First-principles data

Q: What does LAK give for the neutral V_O defect (next to 1 Se) in CaH4SeO6 (space group C2/c) (24-atom supercell, referenced to the pure elements) (remark: doubtful: it includes the strain energy of another functional's geometry)?
A: The formation enthalpy is 1.36 eV.

Task: estimate the DFT (PBEsol) result for the Cd_In defect (4-fold site) in Pd3In7 (space group Im-3m) (1 in every 28 substituted) (remark: doubtful).
Answer: substitution energy E_sub 0.32 eV

Task: estimate the DFT-LDA result for a (100) film of BaPdInSn2 (about 10 Å thick (on the ordered crystal's own axes), with Cd for the outermost In).
Answer: WF 3.52 eV

Q: What does r2SCAN meta-GGA give for the neutral V_Se defect in CsCuSe (space group Cmcm) (supercell size: 36 atoms)?
A: The mean outward displacement of first-shell atoms from the defect site is -0.090 angstrom and the maximum host-atom displacement Δr_max is 0.138 angstrom.

Task: estimate the HSE06 hybrid DFT result for the neutral V_Al defect in SrAl2Te4 (space group Cccm) (28-atom supercell, referenced to the pure elements) (remark: doubtful: it includes the strain energy of another functional's geometry).
Answer: formation enthalpy 3.31 eV

Q: What does r2SCAN meta-GGA give for SrMgAg5 (space group I-4m2)?
A: The D(E) averaged from about 0.4 eV below to about 0.4 eV above EF is 0.343 states/eV per atom.

Q: What does optPBE-vdW give for the Al_Si defect in Mg3Si2 (space group P4/mbm) (1 in every 16 substituted) (remark: doubtful: it includes the strain energy of another functional's geometry)?
A: The substitution energy E_sub is 0.25 eV.

Q: What does DFT (PBEsol) give for TiNb3C2As2 (space group P3m1)?
A: The lowest zone-centre optic mode frequency (negative when imaginary) is 121.1 cm⁻¹.

Q: What does DFT-LDA give for the (010) surface of HfTiNi2 (space group P21/m) (7.9 Å film) (remark: doubtful: it includes the strain energy of another functional's geometry)?
A: The surface energy is 2.38 J/m^2.

Task: estimate the MS2 result for MgZnPt6 (space group Fm-3m).
Answer: average volume per atom 14.6 Å^3/atom

Task: estimate the HSE06 hybrid DFT result for FeCo5Ni12 (space group Cmmm).
Answer: D(E) averaged from about 0.4 eV below to about 0.4 eV above EF 0.313 states/eV per atom, spin polarization P close to the Fermi level -38.65 % and maximum spin magnetic moment on a single atom 3.299 μB

Q: What does DFT (PBEsol) give for MoCo3Si5 (space group P3m1)?
A: The formation energy per atom is -0.50 eV/atom.

Q: What does GAM give for a (11-20)-oriented surface of CoPd (space group P-6m2) (6.6 Å thick film)?
A: The magnetic moment is 1.11 μB/atom.

Task: estimate the r2SCAN+rVV10 result for a 2D form of CoO8Cl2 (space group R-3) (1-layer-thick film).
Answer: average nearest-neighbor distance 1.499 angstrom, out-of-plane distance between the outermost atoms 6.302 angstrom and cell length a 4.748 angstrom

Q: What does HSE06 hybrid DFT give for Rh7In3 (space group C2/m)?
A: The calculated band-gap energy is 0.00 eV.

Q: What does DFT (PBEsol) give for the Co_Pt defect in Pt3In2 (space group P6_3/mmc) (1 in every 24 substituted)?
A: The substitution energy E_sub is 1.30 eV.